## NiScLaP2(10-10) surface [P6_3mc, #186], slab thickness = 10.4 Å
GGA-PBEsol results
work function φ: 3.18 eV

## Al5Ni2PtCo2(110) surface [P4/mmm, #123], slab thickness = 8.0 Å
HSE results
work function φ: 4.88 eV

## gadolinium tritelluride (GdTe3) [Cmcm, #63], 2D form, 1-layer
r2SCAN+D3(BJ) results
work function φ: 5.11 eV

## iridium monoboride (IrB) [P-6m2, #187], (11-20)-oriented surface, slab thickness = 7.5 Å
r²SCAN results
work function φ: 5.41 eV

## Cu2NiCo(11-20) surface [R3m, #160], slab thickness = 3.7 Å
r²SCAN results
work function φ: 4.33 eV

## FePt2Ga [I4/mmm], (100) surface, 7.8 Å film
HSE results
remark: doubtful: the cells may be in different spin or electronic states, so their differences needn't come from the stated change
work function φ: 4.53 eV

## MgCaBa3(010) surface [Cmcm, #63], slab thickness = 12.1 Å
r2SCAN+SOC results
work function φ: 2.36 eV

## SnIn2(001) surface [C2/m, #12], slab thickness = 13.0 Å
GGA-PBEsol results
work function φ: 4.17 eV

## Ni5GeAs2, (001) film, about 11 Å thick (on the ordered crystal's own axes), with Bi for the outermost As
HSE results
work function φ: 4.27 eV

## La2GeI2, Se substituting for I in a sheet, 1 in 14
vdW-DF3-opt1 results
remark: doubtful
work function φ: 4.99 eV

## In3PSb2(11-20) surface [P-3m1, #164], slab thickness = 8.0 Å
GGA-PBEsol results
work function φ: 4.55 eV

## TlSe-type InGaSe2 [I4/mcm], (100) surface, 8.1 Å film
HSE results
work function φ: 5.16 eV

## GaNiPtSc(11-20) surface [P6_3mc, #186], slab thickness = 10.4 Å
HSE results
work function φ: 4.22 eV

## paramontroseite vanadium(IV) oxide(100) surface, slab thickness = 13.9 Å
HSE results
work function φ: 6.92 eV
experimental value: VO2 (P21/c): work function = 4.81 eV

## Al3Zn(110) surface [P4/mmm, #123], slab thickness = 8.0 Å
GGA-PBEsol results
work function φ: 4.47 eV

## NiFe4, (10-11)-cut slab, t_film ≈ 8 Å, surface ∥ parent {733}_cubic, outermost Fe → Mn
r²SCAN results
work function φ: 4.06 eV